Simulation summary

Crystal	Case	Method	Remark	Result
clean TiN(100)	(cyclopentadienyl)indium adsorbed on a full inhibitor layer of butanethiol (bound by BuSH → C4H9S* + ½ H2; 5.6 per nm²), cell footprint 1.78 nm²	r2SCAN+rVV10	the reference layer relaxed to a lower form	shortest distance from the molecule's C to an inhibitor's H 2.82 Å; height of the precursor's In above the undisturbed layer's top heavy atom 5.2 Å
bare Cu(111)	Si(NCO)4 adsorbed on a full inhibitor layer of aniline (bound by aniline → C6H6N* + ½ H2; 5.4 per nm²), less one molecule per cell,, 1.48 nm² cell	r2SCAN+rVV10	-	shortest distance from the molecule's C to an inhibitor's H 2.69 Å; height of the precursor's Si above the undisturbed layer's top heavy atom 3.5 Å; net Bader charge of the adsorbed molecule -0.02 e
low-cristobalite SiO2(101) carrying 4.9 single (non-geminal) silanols per nm²	tricarbonyl(trimethylenemethane)ruthenium adsorbed on a full inhibitor layer of (dimethylamino)trimethylsilane (bound by SiMe3(NMe2) + H* → SiC3H9* + C2H7N; 2.5 per nm²), cell footprint 1.63 nm²	r2SCAN+rVV10	-	shortest distance from the molecule's C to an inhibitor's H 2.73 Å; height of the precursor's Ru above the undisturbed layer's top heavy atom 2.4 Å; net Bader charge of the adsorbed molecule -0.01 e